DFT results

| Crystal | Symmetry | Functional | Formation energy [eV/atom] |
|---|---|---|---|
| Ba2SrInO | P4/mmm | MACE-MPA-0 (machine-learned potential) | -1.3 |
| AuInGa2 | P4/mmm | GGA-PBEsol | -0.1 |